{"compound": "orthorhombic Mn4Rh3Pd2Hg3 intermetallic", "space_group": "No. 47", "method": "r²SCAN", "crystallographic density Dx [g/cm³]": 11.25, "decomposition energy (negative if stable) [meV atom⁻¹]": 27, "cohesive energy [eV per atom]": 3.56, "DOS(EF) [per eV per atom]": 0.43}
{"compound": "hexagonal vanadium sulfide V3S4", "space_group": "No. 176", "method": "r²SCAN", "crystallographic density Dx [g/cm³]": 3.62, "decomposition energy (negative if stable) [meV atom⁻¹]": 47, "cohesive energy [eV per atom]": 4.95}
{"compound": "hexagonal manganese iron germanide MnFeGe", "space_group": "No. 189", "method": "r²SCAN", "crystallographic density Dx [g/cm³]": 7.74, "cohesive energy [eV per atom]": 4.05, "DOS(EF) [per eV per atom]": 0.606}
{"compound": "calcite-type SrCO3", "method": "r²SCAN", "crystallographic density Dx [g/cm³]": 3.40, "decomposition energy (negative if stable) [meV atom⁻¹]": 53, "cohesive energy [eV per atom]": 6.00, "measured": "SrCO3 (Pnma): density = 3.7 g/cm³ (288 to 298 K)"}
{"compound": "hexagonal hafnium chloride HfCl2", "space_group": "No. 194", "method": "r2SCAN+D4", "crystallographic density Dx [g/cm³]": 6.52, "decomposition energy (negative if stable) [meV atom⁻¹]": 26}
{"compound": "monoclinic magnesium cadmium beryllium sulfide MgCdBe2S4", "space_group": "No. 7", "method": "r2SCAN+rVV10", "crystallographic density Dx [g/cm³]": 3.18, "decomposition energy (negative if stable) [meV atom⁻¹]": 45, "cohesive energy [eV per atom]": 4.09}
{"compound": "triclinic (As4S5)(S8)3", "space_group": "No. 1", "method": "r2SCAN+rVV10", "crystallographic density Dx [g/cm³]": 2.31, "decomposition energy (negative if stable) [meV atom⁻¹]": 27, "cohesive energy [eV per atom]": 3.10}
{"compound": "orthorhombic hafnium zirconium oxide HfZrO4", "space_group": "No. 65", "method": "r²SCAN", "crystallographic density Dx [g/cm³]": 7.26, "decomposition energy (negative if stable) [meV atom⁻¹]": 52, "cohesive energy [eV per atom]": 7.62}
{"compound": "triclinic copper titanium oxide Cu2Ti5O11", "space_group": "No. 2", "method": "r²SCAN", "crystallographic density Dx [g/cm³]": 3.87, "decomposition energy (negative if stable) [meV atom⁻¹]": 62, "cohesive energy [eV per atom]": 6.27}
{"compound": "RbAu", "space_group": "P63/mmc", "method": "r²SCAN", "crystallographic density Dx [g/cm³]": 4.45, "decomposition energy (negative if stable) [meV atom⁻¹]": 156, "cohesive energy [eV per atom]": 2.26, "measured": "RbAu (CsCl type, Pm-3m): density = 6.78 g/cm³"}
{"compound": "rhombohedral Th3As3Te", "space_group": "No. 161", "method": "r²SCAN", "crystallographic density Dx [g/cm³]": 9.40, "decomposition energy (negative if stable) [meV atom⁻¹]": 59, "cohesive energy [eV per atom]": 5.58, "DOS(EF) [per eV per atom]": 0.72}
{"compound": "orthorhombic Sr15Ti16GeO48", "space_group": "No. 42", "method": "r²SCAN", "crystallographic density Dx [g/cm³]": 5.06, "decomposition energy (negative if stable) [meV atom⁻¹]": 13, "cohesive energy [eV per atom]": 6.41}
{"compound": "cubic palladium silicide PdSi2", "space_group": "No. 205", "method": "r²SCAN", "crystallographic density Dx [g/cm³]": 5.31, "decomposition energy (negative if stable) [meV atom⁻¹]": 379, "cohesive energy [eV per atom]": 4.44, "DOS(EF) [per eV per atom]": 0.44}
{"compound": "monoclinic Cs2Cu2SnSe2S2", "space_group": "No. 12", "method": "r2SCAN+rVV10", "crystallographic density Dx [g/cm³]": 5.06, "decomposition energy (negative if stable) [meV atom⁻¹]": 18, "cohesive energy [eV per atom]": 3.58}
{"compound": "HfZr3Fe6Al2", "space_group": "R3m", "method": "r²SCAN", "crystallographic density Dx [g/cm³]": 7.66, "decomposition energy (negative if stable) [meV atom⁻¹]": 21, "cohesive energy [eV per atom]": 5.18, "DOS(EF) [per eV per atom]": 0.65}
{"compound": "Pd3Cu2Au10", "space_group": "Cm", "method": "r²SCAN", "crystallographic density Dx [g/cm³]": 16.44, "decomposition energy (negative if stable) [meV atom⁻¹]": 31, "cohesive energy [eV per atom]": 3.65, "DOS(EF) [per eV per atom]": 0.29}